Computed values

r2SCAN meta-GGA run on MgAg8Sn2 (C2/m) finished: volume per atom = 19 A^3/atom
r2SCAN meta-GGA run on F6K2LaNa (P2_1/c, #14) finished: volume per atom = 18 A^3/atom